Calculated properties

| Formula | Case | Theory | Remark | I_IR per cell (E ⊥ surface) [km/mol] |
|---|---|---|---|---|
| α-cristobalite SiO2(101) with 4.9 single silanols per nm² | band of the C-C stretch of CH bonded to two C and Ru (the lower in wavenumber of 2 such; one mode per cell) at the reacting site after the step O-H* + RuCp2 → O-Ru(C5H5)* + CpH, 1.6 nm² cell | GGA-PBEsol | not checked against measurements; the product may have lower forms | 6.6 |
| amorphous InGaZnO4 with 6.9 OH per nm² | band of the skeletal bend at OH bonded to Ga and In (mixed with the skeletal bend at C bonded to three C and N; In-O stretch of OH bonded to Ga and In; one mode per cell) at the reacting site before the step O-SiH2(NHtBu)* + H2O → O-SiH2(OH)* + tBuNH2 (earlier: SiH2(NHtBu)2 binds at O-H and loses NHtBu as tBuNH2), 1.2 nm² cell | GGA-PBEsol | not checked against measurements; one small patch, and a learned potential made the glass; less sure, as it couples to atoms that were held | 0.0 |
| bare (-111) surface of monoclinic HfO2 | band of the skeletal bend at Si bonded to two C, N and O (mixed with the skeletal bend at Hf bonded to N and six O; the lower in wavenumber of 2 such; one mode per cell) at the reacting site after the step SiMe2(NMe2)2 → SiMe2(NMe2)* + NMe2*, A_cell = 1.3 nm² | r2SCAN+rVV10 | not checked against measurements; the product may have lower forms; less sure, as it couples to atoms that were held | 0.1 |
| otherwise H-covered Si(110) | band of the Si-H stretch of SiH2 bonded to C and Ge (2 modes per cell) at the reacting site after the step SiH3CH3(g) → SiH2CH3* + H* (at two bonded surface atoms (bare Ge and bare Ge)), 1.3 nm² cell | GGA-PBEsol | not checked against measurements; the product may have lower forms | 3.1 |
| β-Si3N4(0001) with 6.0 NH2 and 6.0 NH per nm² | band of the antisymmetric Si-C stretch of CH3 bonded to Si (mixed with the rock of CH3 bonded to Si; skeletal bend at Si bonded to two C, Cl and N; one mode per cell) at the reacting site after the step N-H* + SiMe3Cl → N-SiMe2Cl* + CH4, 1.5 nm² cell | HSE06-D3(BJ) | not checked against measurements; the product may have lower forms | 2.1 |
| bare Mo(110) | band of the skeletal bend at B bonded to two F and Mo (the lower in wavenumber of 2 such; one mode per cell) at the reacting site before the step F* + BF2* → BF3 (earlier: BF3 dissociates at its bond to F), 1.1 nm² cell | rev-vdW-DF2 | not checked against measurements | 0.2 |